According to PW91, the (100) face of FeMoSi2 (space group P21, No. 4) (14.0 Å thick film) has a net magnetic moment of 0.28 μB/atom. According to r2SCAN, the (110) surface of SnPb2S3 (space group I4/mmm) (11.9 Å film) (remark: doubtful: it includes the strain energy of another functional's geometry) has a surface energy of 0.11 J/m2. At the LDA level, the (010) face of Mn3S2Se (space group Immm, No. 71) (9.8 Å thick film) shows a work function of 4.41 eV. At the MACE-MPA-0 (machine-learned potential) level, Co substituting for Ru in TaRuSb (space group F-43m) (1 in 8) shows a substitution energy of 0.57 eV. According to PBE+D3(BJ), a sheet of InSe (space group R3m) (2 layers) has a hole mass (harmonic mean over directions) of 2.339 m_e. At the LDA level, the (11-20) face of YTaC2 (space group R-3m, No. 166) (9.7 Å thick film) shows a density of states within about 0.2 eV of the Fermi level of 0.273 states/eV per atom. According to LDA, a neutral W vacancy in WMoSe4 (space group P-6m2) (24-atom cell) has a largest spin moment on one atom of 0.002 μB. At the PBE level, the (001) face of LiNiO2 (space group I41/amd, No. 141) (6.2 Å thick film) shows a mean distance to the nearest neighbour of 1.940 Å, a distance between the film's outermost nuclei of 4.696 Å and a shortest distance between two atoms of 1.889 Å.